Within hybrid DFT (HSE06), As2In3Sb (space group No. 164) is found to have a density of electronic states g(E) within roughly 0.4 eV on either side of the Fermi level of 0.410 states/eV per atom. a (0001)-oriented FeNi3 surface (space group No. 194) (8.0 Å thick layer) was studied in hybrid DFT (HSE06) (remark: doubtful: the run may have ended in a false, metastable or unconverged electronic or spin state), where its net magnetic moment μ equals 1.4 μB per atom.